Formula; Space group; Case; Method; Remark; Result
ZnCaGe; P6_3/mmc; Al replacing Zn, 1-in-8 replacement; DFT (PBEsol); -; density of states N(E) averaged over approximately E_F ± 0.4 eV 0.319 states/eV per atom
InScS3; Cmc2_1; 2D slab, 2 layers thick; DFT-LDA; -; calculated energy gap 1.8 eV
ringwoodite (Mg2SiO4); -; Sc replacing Mg, 1-in-8 replacement; r2SCAN meta-GGA; -; "net spin magnetic moment per cell 1 μB; maximum local spin moment 0.467 μB"
Na2H6PtO6; P-3; Sr replacing Na, with 25% strontium; r2SCAN meta-GGA; -; "net spin magnetic moment per cell 1 μB; maximum local spin moment 0.620 μB"
Ti2TaIr; -; (110) film, about 9 Å thick, with Co for the outermost Ir; DFT (PBEsol); -; "average nearest-neighbour interatomic distance 2.550 Å; thickness d from the bottommost to the topmost atom 6.530 Å; minimum distance d_min from a substitution site to any atom in the rest of the slab 2.405 Å"
ordered Hg0.5Zn0.5Te (100) surface; Pna2_1; d_slab = 11.5 Å; HISS; -; calculated E_g (direct) 1.930 eV
GaSrSi (11-20) surface; P-6m2; d_slab = 16.6 Å; HSE12s; doubtful: it includes the strain energy of another functional's geometry; surface energy γ 0.8 J/m^2
ordered Hg0.2Zn0.8Se0.2Te0.8 (11-20) surface; R3m; d_slab = 8.6 Å; HISS; -; calculated E_g (direct) 2.496 eV
SnPt9Zr2; P4/mmm; Cu replacing Pt (site 2 of 4), 1-in-18 replacement; r2SCAN meta-GGA; -; density of states N(E) averaged over approximately E_F ± 0.4 eV 0.269 states/eV per atom
ordered W0.25Mo0.75Se1.25Te0.75; Pm; neutral Se antisite on the Te site (site 3 of 3), supercell of 24 atoms; HSE03; -; "calculated largest spacing between adjacent energy levels near the Fermi level 1.107 eV; calculated highest occupied to lowest unoccupied eigenvalue gap 1.107 eV"
Ca4Au3Bi; R-3m; -; PET-OMat-S (machine-learned potential); -; ΔE_f -0.8 eV atom⁻¹
PtHfS4; P-3m1; neutral S antisite on the Pt site, 24-site supercell, all Δμ = 0 relative to the elemental phases; r2SCAN meta-GGA; doubtful: it includes the strain energy of another functional's geometry; defect formation energy 3.2 eV
Al2PAs; Pca21; S substituting for As, 1 in 8; r2SCAN meta-GGA; -; "calculated largest spacing between adjacent energy levels near the Fermi level 0.472 eV; calculated highest occupied to lowest unoccupied eigenvalue gap 0.418 eV"
AgSr2SbO6; I4/m; -; TM; -; effective mass of electrons 1.12 m_0
In2CdO4; I4_1/amd; Co replacing Cd, 1-in-4 replacement; DFT (PBEsol); -; ΔE_sub 1.7 eV
Sn3Au3CuIn2 (11-20) surface; P3m1; d_slab = 4.6 Å; r2SCAN meta-GGA; -; "average nearest-neighbour interatomic distance 2.707 Å; height difference between the highest and lowest nuclei in the film 3.016 Å; shortest interatomic distance 2.570 Å"
ordered Ta0.5Nb0.5C; P-6m2; neutral interstitial N atom, supercell of 32 atoms; HSE06 hybrid DFT; -; density of states N(E) averaged over approximately E_F ± 0.4 eV 0.276 states/eV per atom
TlInF3; I4/mmm; (100) surface, 6.5 Å film; HSE06 hybrid DFT; -; surface energy γ 0.3 J/m^2
CaMg2CdTe2Se2; I4/mmm; -; DFT (PBEsol); -; ΔE_f -1.0 eV atom⁻¹
TaCsAsPO8; Cm; -; HSE06 hybrid DFT; doubtful: two programs disagree under PBEsol; effective mass of electrons 1.28 m_0
ordered In0.2Ga0.8P0.2As0.8 (010) surface; Imm2; d_slab = 4.0 Å; HSE06 hybrid DFT; -; valence band maximum below the vacuum level 5.5 eV
ZnLaSi; P-6m2; Li replacing Zn, 1-in-8 replacement; DFT (PBEsol); -; density of states N(E) averaged over approximately E_F ± 0.4 eV 0.663 states/eV per atom
Cu2PdSe4; Imma; -; r2SCAN meta-GGA; -; "lattice parameter a 7.116 Å; unit-cell edge length b 7.323 Å; c 10.63 Å"
La6IrTe2; P31m; Se substituting for Te, 1 in 6; optPBE-vdW; doubtful: it includes the strain energy of another functional's geometry; ΔE_sub -0.4 eV
AlB2; P6/mmm; Cu replacing Al, 1-in-8 replacement; SCAN; doubtful: it includes the strain energy of another functional's geometry; ΔE_sub 0.5 eV
Ni4PdFe (110) surface; C2/m; d_slab = 12.8 Å; HSE06 hybrid DFT; -; total magnetic moment per atom 1.2 Bohr magnetons per atom
Al4CdSb3AsSe; Pm; -; B1WC; doubtful: it includes the strain energy of another functional's geometry; CdAl4As4Se–CdAl4Sb4Se mixing energy (R3m endmembers as reference) 14.66 meV per atom
In8Mg; I4/mmm; Zn replacing Mg, 1-in-4 replacement; HSE06 hybrid DFT; doubtful; density of states N(E) averaged over approximately E_F ± 0.4 eV 0.417 states/eV per atom
In2HfSiO7; Cm; (010) surface, 13.2 Å film; r2SCAN meta-GGA; -; surface energy γ 1.2 J/m^2
ordered Cd0.25Hg0.25Zn0.5S; Cm; -; DFT (PBEsol); -; directionally averaged hole effective mass (harmonic mean) 0.284 m_0
ordered In0.5Ga0.5AlO3; R3m; Pb replacing In, 1-in-4 replacement; DFT (PBEsol); doubtful; "net spin magnetic moment per cell 0.125 μB; maximum local spin moment 0.025 μB"
Al3TiZr2; P6_3/mmc; neutral Zr antisite on the Al site, 36-site supercell, all Δμ = 0 relative to the elemental phases; HSE06 hybrid DFT; doubtful: it includes the strain energy of another functional's geometry; defect formation energy 1.5 eV